Computed values

crystal & symmetry & system & functional & remark & smallest-magnitude principal value of the ⁷³Ge hyperfine tensor [MHz] & ⁷³Ge A-tensor principal component (second largest in magnitude) [MHz] & principal component of A(⁷³Ge) with the largest absolute value [MHz] \\
\hline
germanium-I & - & pair made of a monovacancy and substitutional phosphorus, at the measured lattice, charge -2, spin 1/2, about Cs symmetry, nucleus: Ge with 4 Ge at 2.46 to 2.51 Å, 4.43 Å from the atom with the most spin, mean of 2 alike & HSE06 hybrid DFT & probably depends on the cell's size; sensitive to the k-mesh; the isotropic part lacks core polarization & -6.57 & -6.62 & -9.18 \\
α-quartz GeO2 & P3121 & Hf on Ge's site next to P on Ge's site, charge 0, spin 1/2, about C1 symmetry, nucleus: Ge with 3 O at 1.77 to 1.79 Å, with the most spin & HSE06 hybrid DFT & this charge is never the stable one; the isotropic part lacks core polarization & -813 & -814 & -873 \\
wurtzite AlN & P63mc & Ge on Al's site next to Zn on Al's site, charge -1, spin 1/2, about C1 symmetry, nucleus: Ge with 4 N at 1.90 to 2.00 Å, part of the defect and with the most spin & HSE06 hybrid DFT & this charge is never the stable one; the isotropic part lacks core polarization & -507 & -507 & -535 \\